Simulation summary

Heusler Co2FeGe (ε = +2.4% along [110], all other strain components zero) was studied in r2SCAN meta-GGA (remark: without LO-TO splitting), where its highest phonon wavenumber at q = 0 (without LO–TO splitting) equals 252 cm^-1.

Within PET-MAD-S 1.6 (machine-learned potential), RuV4W (space group Cmmm) is found to have an incompressibility of 180 GPa.

C4Hf3Mo (space group Pmmm) was studied in DFT (PBEsol), where its V/N equals 11.6 Å^3/atom.

AuMgNNi2 (space group P4/mmm) was studied in r2SCAN meta-GGA, where its ρλ along the c-axis equals 10.43 10⁻¹⁶ Ω m².

Within r2SCAN+D3(BJ), Bi2HfO6Sr (space group R3) (pressure: 4 GPa) is found to have a V/N of 14.8 Å^3/atom.

Within DFT (PBEsol), HfMgO6Y2 (space group R3) is found to have a calculated band gap Eg of 4.72 eV.

Within HSE12s, Li2MgZnAs2 (space group P-4m2) is found to have a lowest optical phonon frequency at Γ (imaginary shown as negative) of 107.6 cm^-1.

Within MACE-MPA-0 (machine-learned potential), CSi2SrW2 (space group P4/mmm) is found to have a lowest optical phonon frequency at Γ (imaginary shown as negative) of 97.72 cm^-1.